Computed values

formula & symmetry & method & ab-plane ρ × λ [10⁻¹⁶ Ω m²] & ρ$_0$ × λ (∥ c) [10⁻¹⁶ Ω m²] \\
\hline
Ir3Ni & P-6m2 & PBEsol & 5.392 & 4.705 \\